Simulation summary

Compound, Symmetry, Case, Method, Remark, Result
4H-silicon carbide, -, "P_{C}-N_{C}, 4H polytype, charge 0, on the C site with 4 Si at 1.89 Å and the C site with 4 Si at 1.88 to 1.90 Å, atom: Si with 2 C at 1.87 to 1.88 Å, 1 N at 1.93 Å, 1 P at 2.29 Å and 3 Si at 2.47 to 2.65 Å, 1.9 Å from the defect", r2SCAN ΔSCF, such values missed their lab check; the frozen core may make Si's shifts 10 to 20% too large, ΔEB(Si 2p) relative to the same site in the perfect lattice -0.47 eV; Si 2p binding energy minus its site-averaged value in the defect-free lattice -0.49 eV; initial-state Si 2p binding-energy shift with respect to the corresponding site in the pristine crystal -0.08 eV; screening contribution to the Si 2p binding-energy shift with respect to the corresponding site in the pristine crystal -0.39 eV
"a-MoO₃ vs. a-SiO₂ substrate pair (the former modeling Mo native oxide with 4.1 OH/nm², the latter with 4.1 OH/nm²)", -, "initial uptake of tricarbonyl(trimethylenemethane)ruthenium after the inhibitor acetic acid (100 Pa; a layer with a one-molecule gap in each cell wherever it stays), partial pressure of the precursor: 10 Pa", transition-state theory on optB88-vdW//r2SCAN+rVV10 (no better than guessing on published processes), "r2SCAN+rVV10 missed its lab check on sticking probabilities; first steps on ideal surfaces, not a film's selectivity; one patch of a glass that a learned potential made; the reference surface relaxed to a lower form; the slab has a lower form; this approach missed its lab check on selectivity; uptake on oxidised Mo is rough", decimal log of the ratio of uptake rates on oxidized Mo and on SiO₂ at 150 °C 2.5
a-Si₃N₄ with 4.3 NH₂/nm² and 4.3 NH/nm², -, "reaction N-H* + Ru(EtCp)(dmpd) → N-Ru(dmpd)* + EtCpH (Ru(EtCp)(dmpd) = (2,4-dimethylpentadienyl)(ethylcyclopentadienyl)ruthenium) at a full inhibitor layer of acetic acid (bound by AcOH + NH2* → C2H3O2* + NH3; 4.3 per nm²), less one molecule per cell,, A = 1.16 nm², P = 10 Pa", transition-state theory on optB88-vdW//r2SCAN+rVV10, not checked against measurements; a spectator ligand has slipped on or left its metal; its edge-sharing tetrahedra may be unusually reactive; one patch of a glass that a learned potential made; the slab has a lower form; with estimated vibrations, "lg(r_net / s⁻¹) per site, competing pathways excluded, T = 150 °C -22.2; lg(r_net / s⁻¹) per site, competing pathways excluded, T = 250 °C -18.4; lg(r_net / s⁻¹) per site, competing pathways excluded, T = 350 °C -15.8"
SiGe (F-43m) with In on 3.12% of the Si sites (7.3×10²⁰ cm⁻³), -, "ordered alloy, periodic array of neutral dopants, at the undoped r2SCAN lattice, no spin-orbit coupling", HSE06 on r2SCAN geometries, not checked against measurements, free-hole density normalized to the dopant density (p/N_dop) 1; calculated bandgap of the undoped material 1.091 eV
B substituting for one Al atom at a depth of 2.3 Å in Al-terminated θ-CuAl₂(001), -, B displaced from the lattice site after relaxation, r2SCAN+rVV10 on rescaled rev-vdW-DF2 geometries, "the same calculation in rev-vdW-DF2 missed its lab check on pure metals; metastable, as a structure with a displaced host atom lies lower", "ΔE_sub (B from BH₃(g) − 3/2 H₂(g), Al to Al(s)) 1.06 eV"
"V_O filled by two H in amorphous Ga-Zn-O, Ga:Zn = 1:5", -, "per-site values, averaged", DD-PBE0 + transition-state theory with r2SCAN prefactors, a learned potential made the glass; not checked against measurements, "decimal logarithm of the per-second rate of the lowest-barrier step from two metal-bonded H to one metal-bonded H plus a hydroxyl group at 100 °C, charge 0 -12.5; decimal logarithm of the per-second rate of the lowest-barrier step from two metal-bonded H to one metal-bonded H plus a hydroxyl group at 250 °C, charge 0 -5.2; decimal logarithm of the per-second rate of the lowest-barrier step from two metal-bonded H to one metal-bonded H plus a hydroxyl group at 400 °C, charge 0 -1.1"
amorphous InGaZnO₄ with a low mass density of 5.24 g cm⁻³, -, "In atom (neighbours O at 2.09, 2.12, 2.12, 2.29 and 2.34 Å; nearest metal Zn at 3.10 Å; 2.35 Å from the defect) at an O vacancy (charge +1; the missing O was bonded to 2 In, 1 Ga and 1 Zn; nearest metals Ga at 1.8 Å, Zn at 2.3 Å, In at 2.4 Å, In at 3.1 Å and Ga at 3.7 Å)", LAK on r2SCAN geometries, a learned potential made the glass; this form is never the stable one in HSE06, integrated s spin density within the atom's PAW sphere 0.005 electrons; l = 1 projected spin population in the atom's PAW augmentation sphere 0.000 electrons; spin-up minus spin-down d occupation in the atom's PAW sphere 0.001 electrons
reaction Ru(dmbd)* + O* → Ru(CH3C(CH2)C(CH2)CH2)* + OH* on Ru(10-15), -, "dmbd: 2,3-dimethylbutadiene", harmonic transition-state theory on rev-vdW-DF2, this method missed its lab check on barriers, "log10 of the site-normalized forward rate constant in s⁻¹ at unit coverages, 200 °C -1.1; log10 of the site-normalized forward rate constant in s⁻¹ at unit coverages, 300 °C 1.3; log10 of the site-normalized forward rate constant in s⁻¹ at unit coverages, 400 °C 3.0; log10 kb (s⁻¹ per site, unit coverages) at 300 °C -0.2"
bare Co(0001), -, "MoCl5 adsorbed on a full inhibitor layer of 3-hexyne (bound by hexyne → C6H9* + ½ H2; 3.4 per nm²), less one molecule per cell,, 1.47 nm² cell", r2SCAN+rVV10, -, "shortest chlorine–cobalt distance, from the molecule to the surface 2.30 Å; shortest molybdenum–cobalt distance, from the molecule to the surface 2.61 Å; precursor Mo height above the top non-hydrogen atom of the undisturbed layer -1.9 Å; Bader net charge of the adsorbate -1.56 e"
bare W(110), -, "Cl atom (in Cl2MoO; bonded to Mo, and to W of the surface) of the adsorbed product of the step MoO2Cl2 → MoOCl2* + O*, coverage 0.88 per nm²", r2SCAN ΔSCF on r2SCAN+rVV10 geometries, not checked against measurements; the product may have lower forms, "ΔEB(Cl 2p3/2) relative to Mo-bonded Cl in MoO₂Cl₂ gas with the surface's pre-adsorption work function added -3.02 eV; initial-state component of the Cl 2p3/2 binding energy shift with respect to Cl bound to Mo in gaseous MoO₂Cl₂, vacuum-referenced by adding the adsorbate-free surface's work function -0.35 eV; final-state relaxation contribution to the Cl 2p3/2 chemical shift from chlorine bonded to molybdenum in the free MoO₂Cl₂ molecule, vacuum-referenced by adding the adsorbate-free surface's work function -2.67 eV"
"SnBr₄ on unpassivated, bare Cu(111)", -, "coverage 1.14 per nm², reacted: split into SnBr2 (on Cu) and 2 × Br (on Cu), 2 Br-Sn bonds opened", r2SCAN+rVV10, -, net Bader charge of the original adsorbate species -1.15 e; adsorption-induced work function change -0.21 eV
Si₃H₈* + I* → SiH₃SiH₂SiH₂* + HI* on Si-terminated Mo₃Si(110), -, -, harmonic transition-state theory on RPBE//rev-vdW-DF2, -, "log10 of the site-normalized forward rate constant in s⁻¹ at unit coverages, 200 °C -0.4; log10 of the site-normalized forward rate constant in s⁻¹ at unit coverages, 300 °C 1.9; log10 of the site-normalized forward rate constant in s⁻¹ at unit coverages, 400 °C 3.5"
amorphous SiO2 with 4.1 OH per nm², -, "reaction O-H* + Hf(NMe2)4 → O-Hf(NMe2)3* + HNMe2 (Hf(NMe2)4 = tetrakis(dimethylamido)hafnium) at a full inhibitor layer of butyl(dimethylamino)dimethylsilane (bound by SiMe2(nBu)(NMe2) + H* → SiC6H15* + C2H7N; 2.1 per nm²), 1.45 nm² cell, gas at 10 Pa", transition-state theory on HSE06-D3(BJ)//r2SCAN+rVV10, "not checked against measurements; from a constrained structure, not a true saddle; one patch of a glass that a learned potential made; the slab has a lower form; the true top may be higher; with estimated vibrations", "lg(r_net / s⁻¹) per site, competing pathways excluded, T = 150 °C -9.5; lg(r_net / s⁻¹) per site, competing pathways excluded, T = 250 °C -8.7; lg(r_net / s⁻¹) per site, competing pathways excluded, T = 350 °C -8.2"
C₇H₇N₂⁺ = C₇H₆N₂ + H⁺ in aqueous solution, -, "ligand, in any protonation state: benzimidazole", LC-ωPBE-D3(BJ)/SMD//B3LYP-D4 with no outer waters and a literature proton hydration energy, the same calculation in ωB97M-V/SMD missed its lab check; the method's mean absolute error on like measurements is 3.8 log units, pK_a at 25 °C 6.5
La-substituted AlN in the rocksalt structure (La cation-site fraction 8.33%), -, "relaxed lattice parameters and positions (zero stress), one Al₄₄La₄N₄₈ SQS, no configurational averaging", HSE06 on r2SCAN+rVV10 geometries, the same calculation in r2SCAN+rVV10 missed its lab check, energy referenced to the wurtzite polymorph 480.7 meV per formula unit
bare RuAl(110) surface, -, "surface Ru atom (bonded to 6 Al and 4 Ru, and to Sn of the adsorbate; level with the adsorbate-free surface's top heavy atom) beside reacted Sn(NMe2)4 (split into C6H18N3Sn (on Al and Ru) and C2H6N (on Al and Ru)), surface coverage 1.00 nm⁻²", PBEsol ΔSCF on r2SCAN+rVV10 geometries, "its lab check passed, but had no case like this; other products may be lower", Ru 3d5/2 relative binding energy (substrate line set to zero) 0.11 eV
transition state of the gas-phase ligand exchange Ta((CH3)3CN)(N(CH3)2)3 + Si2H6 → TaH((CH3)3CN)(N(CH3)2)2 + CH3N(CH3)SiH2SiH3, -, on the singlet surface, ωB97X-D3(BJ), -, breaking Ta–N bond length 2.23 Å; bond order (Mayer) of the Ta–N bond undergoing cleavage 0.48; breaking Si–H bond length 1.67 Å; bond order (Mayer) of the Si–H bond undergoing cleavage 0.51; forming Ta–H bond length 2.06 Å; Mayer bond order between the bond-forming Ta and H atoms 0.40
Mg3 Pd1, "P6₃cm, No. 185", relaxed using the r2SCAN functional, HSE06 + Boltzmann transport with a constant mean free path, the same calculation in r2SCAN missed its lab check, "ordinary low-field Hall coefficient RH for B ∥ a at 295 K (negative for electrons) 1.09 ×10⁻¹⁰ m³/C; initial slope dρ_H/dB of the ordinary Hall resistivity at 295 K for B ∥ c (negative if electron-like) -1.15 ×10⁻¹⁰ m³/C; ordinary Hall coefficient R0 in the weak-field limit at 295 K, averaged over directions (negative for electron-like carriers) 0.341 ×10⁻¹⁰ m³/C"
third transition state in the aqueous cleavage of the Si-O bond of SiF3-OPO(OH)2 (a cluster model of phosphosilicate glass) by water, -, "3 further explicit waters, in pure water, associative path; at this point: Si-O breaks", B3LYP-D4/C-PCM, -, Si(central)–O(leaving) bond length 2.251 Å; magnitude of the unstable-mode frequency 107 1/cm
pristine Rh(111), -, "C atom (in C2H6NSi; bonded to 3 H and N; one of 2 alike) of reacted SiH3(NMe2) (split into C2H6NSi (on Rh) and 3 × H (on Rh)), surface coverage 1.01 nm⁻²", RPBE ΔSCF on r2SCAN+rVV10 geometries, "not checked against measurements; other products may be lower; the hole is probably overscreened in this small cell; a charge-transfer final state, so the main line may lie higher", "core-level C 1s binding-energy shift (relative to C bonded to 3 H and N in gaseous SiH3(NMe2), after adding the adsorbate-free surface's work function) -0.65 eV"
ZrF₄(100) in the β phase, -, "reaction ZrBr2* + F* + SiBr4(g) → ZrBr3* + SiFBr3(g) at a top Zr atom (originally bonded to 6 F), 1.54 nm² slab cell", HSE06-D3(BJ)//r2SCAN+rVV10, not checked against measurements; a state may be metastable, ligand uptake energy (negative = exothermic) 0.08 eV
perovskite BaTiO3 with 3 Ca for Ba in 8 formula units, -, "one quasi-random cell, stress-free, space group Pmm2", PBEsol, not checked against measurements, calculated E_gap 1.9 eV
amorphous HfO₂ with 6.7 OH groups/nm², -, "N atom (bonded to 2 H and C, and to Hf of the surface; donating an H bond to O) of intact adsorbed aniline, surface coverage 0.84 nm⁻²", r2SCAN on r2SCAN+rVV10 geometries, "one small patch, and a learned potential made the glass", "net Bader charge of the nitrogen atom in the ground state -1.32 e; QTAIM charge of N in the presence of the core hole, including the hole's charge -1.30 e; Bader electron gain ΔN of the adsorbate in response to core ionization (overestimates the transferred charge) 0.18"
an isolated pair of neutral Zn and Os atoms, -, "lowest electronic state found, positive if the Os end is positive", scalar-relativistic r2SCAN, -, dipole moment at R = 0.8 Å 4.19 D; dipole moment at R = 0.9 Å 3.98 D; dipole moment at R = 1 Å 3.54 D; dipole moment at R = 1.1 Å 3.00 D; dipole moment at R = 1.2 Å 2.45 D; dipole moment at R = 1.3 Å 1.96 D